First-principles data

Within RPBE, a single Ru adatom at an A step (with a square microfacet) of Rh(111) (remark: the same calculation in r2SCAN+rVV10 missed its lab check on barriers; functionals disagree on its spin) is found to have a hopping barrier on the upper terrace of 0.209 eV, a hopping barrier along the step's foot of 0.732 eV, a barrier for descending the step by a hop, from its upper edge of 0.613 eV, a Ehrlich-Schwoebel barrier by a hop (descent saddle less terrace saddle) of 0.459 eV, a barrier for descending the step by exchange, from its upper edge of 0.213 eV and a Ehrlich-Schwoebel barrier by exchange (descent saddle less terrace saddle) of 0.059 eV.
Within r2SCAN+rVV10, a single Cu adatom at an In-substituted close-packed step of Cu(100), with every second edge atom replaced by In (remark: this method missed its lab check on barriers; the adatom is metastable, as it's lower once it enters or rearranges the surface; it may sink or react before it hops; the added element's arrangement is assumed) is found to have a hopping barrier on the upper terrace of 0.618 eV, a hopping barrier along the step's foot of 0.464 eV, a Ehrlich-Schwoebel barrier by a hop (descent saddle less terrace saddle) of 0.196 eV, a barrier for descending the step by exchange, from its upper edge of 0.189 eV and a Ehrlich-Schwoebel barrier by exchange (descent saddle less terrace saddle) of -0.336 eV.
Within DFT (PBEsol), a single Au atom adsorbed at a close-packed step of Mo(110) (remark: the same calculation in r2SCAN+rVV10 missed its lab check on barriers) is found to have a hopping barrier on the upper terrace of 0.222 eV, a hopping barrier along the step's foot of 0.275 eV, a barrier for descending the step by a hop, from its upper edge of 0.337 eV and a Ehrlich-Schwoebel barrier by a hop (descent saddle less terrace saddle) of 0.140 eV.